{"formula": "substrate-free ZrO2 film 6 cation layers thick, cut parallel to the (110) plane of the tetragonal P42/nmc crystal", "case": "indexed on a 3.6 × 3.6 × 5.2 Å cell, 2×1 cell, bare, held to its symmetry", "xc": "r2SCAN+rVV10", "remark": "not checked against measurements; keeps its phase only while its symmetry is held", "mean bond length of O bound to 2 cations (at the surface) [Å]": 1.98, "mean Bader charge of O bound to 2 cations (at the surface) [e]": -1.23, "mean bond length of O bound to 3 cations (at the surface) [Å]": 2.18, "mean Bader charge of O bound to 3 cations (at the surface) [e]": -1.37, "mean bond length of O bound to 4 cations (at the surface) [Å]": 2.26, "mean Bader charge of O bound to 4 cations (at the surface) [e]": -1.38}
{"formula": "free-standing (210) slab of antipolar orthorhombic (Pbca) HfO2 with 7 cation layers", "case": "indexed on a 10.0 × 5.2 × 5.0 Å cell, bare", "xc": "r2SCAN+rVV10", "remark": "not checked against measurements", "mean bond length of O bound to 2 cations (at the face with the higher vacuum level) [Å]": 2.00, "mean Bader charge of O bound to 2 cations (at the face with the higher vacuum level) [e]": -1.27, "mean bond length of O bound to 3 cations (at the face with the higher vacuum level) [Å]": 2.15, "mean Bader charge of O bound to 3 cations (at the face with the higher vacuum level) [e]": -1.32}
{"formula": "freestanding (010)-oriented nonpolar Pbcn Hf0.5Zr0.5O2 thin film with a thickness of 6 cation layers", "case": "indexed on a 4.9 × 5.7 × 5.2 Å cell, Hf and Zr in alternate planes, with 2 H2O taken up on each face per 26 Å² cell", "xc": "r2SCAN+rVV10", "remark": "not checked against measurements; it may have no barrier to the lower form; sensitive to the arrangement of H; only metastable", "mean bond length of O bound to 2 cations (at the face with the lower vacuum level) [Å]": 2.00, "mean Bader charge of O bound to 2 cations (at the face with the lower vacuum level) [e]": -1.29, "mean bond length of O bound to 3 cations (at the face with the lower vacuum level) [Å]": 2.11, "mean Bader charge of O bound to 3 cations (at the face with the lower vacuum level) [e]": -1.34, "mean bond length of OH bound to 1 cation (at the face with the lower vacuum level) [Å]": 2.10, "mean Bader charge of OH bound to 1 cation (at the face with the lower vacuum level) [e]": -0.70}
{"formula": "free-standing brookite TiO2 nanosheet with (001) faces and 6 cation layers", "case": "indexed on a 9.2 × 5.4 × 5.1 Å cell, in-plane lattice relaxed, with areas as cut, bare", "xc": "r2SCAN+rVV10", "remark": "not checked against measurements", "mean bond length of O bound to 2 cations (at the surface) [Å]": 1.83, "mean Bader charge of O bound to 2 cations (at the surface) [e]": -1.12}